Simulation summary

crystal; space group; system; measured; theory; remark; γ_surf [J m⁻²]
c-boron phosphide; -; (110)-oriented surface, 19.2 Å thick; -; r2SCAN; doubtful: it includes the strain energy of another functional's geometry; 2.11
L11 CuNi; R-3m; (10-10)-oriented surface, 4.3 Å thick; -; PBEsol; -; 2.32
L12 LaSn3; Pm-3m; (111) surface, 8.2 Å film; -; SevenNet-l3i5 (machine-learned potential); -; 0.35
ordered W0.5Mo0.5GeSi; Cmmm; (100)-oriented surface, 7.0 Å thick; -; PET-OMAD-S (machine-learned potential); -; 1.91
trigonal tellurium; P3121; (0001)-oriented surface, 4.0 Å thick; -; LDA; -; 0.70
PbGe3; P3m1; (11-20)-oriented surface, 4.2 Å thick; -; PBE; doubtful: it includes the strain energy of another functional's geometry; 0.50
MgCd2Se3; I-4m2; (100)-oriented surface, 8.6 Å thick; -; PET-OMat-S+D3(BJ) (machine-learned potential); -; 0.50
InTe; Fm-3m; (001) surface, 12.6 Å film; -; rVV10; -; 0.35
Ni2Mo2W; C2/m; (100)-oriented surface, 7.9 Å thick; -; PET-OMat-S (machine-learned potential); -; 2.72
LaB12; Fm-3m; (001) surface, 3.8 Å film; -; PET-MAD-S 1.6 (machine-learned potential); -; 2.98
sodium carbide; I41/acd; (110)-oriented surface, 4.8 Å thick; -; PBEsol; -; 0.41
Ga5AlN6; P31m; (10-10)-oriented surface, 14.4 Å thick; -; PBE; -; 1.65
AlGa2As3; Imm2; (100)-oriented surface, 6.0 Å thick; -; LDA; doubtful: it includes the strain energy of another functional's geometry; 0.88
Hg3O2Cl2; P21/c; (001)-oriented surface, 9.6 Å thick; -; PBE+D4; doubtful: it includes the strain energy of another functional's geometry; 0.43
Ta2O5; Cmmm; (010) surface, 13.1 Å film; -; optB88-vdW; doubtful: it includes the strain energy of another functional's geometry; 0.95
CoMnB4; Pmm2; (110)-oriented surface, 9.4 Å thick; -; PBE; doubtful: it includes the strain energy of another functional's geometry; 2.33
ordered NiGe0.5Si0.5; P21; (001)-oriented surface, 9.1 Å thick; -; PET-OMat-S (machine-learned potential); -; 0.73
hcp gold; -; (10-10)-oriented surface, 10.1 Å thick; Au (fcc, Fm-3m): mean surface energy = 1.4 J/m² (solid surface tension); PBE; -; 0.68
rock salt cesium iodide; -; (110)-oriented surface, 13.5 Å thick; -; SCAN; doubtful: it includes the strain energy of another functional's geometry; 0.17
YLuO3; P3m1; (11-20)-oriented surface, 7.2 Å thick; -; MACE-MPA-0 (machine-learned potential); -; 1.36
AgCo; P-6m2; (11-20)-oriented surface, 9.3 Å thick; -; optB86b-vdW; doubtful: it includes the strain energy of another functional's geometry; 1.23
fluorite-type titanium hydride; -; (111)-oriented surface, 23.0 Å thick; -; r2SCAN; doubtful: it includes the strain energy of another functional's geometry; 1.35
CrB-type NiHf; -; (001)-oriented surface, 12.0 Å thick; -; PBEsol; -; 2.25
AgTi2; I4/mmm; (001)-oriented surface, 11.9 Å thick; -; PBE; -; 2.76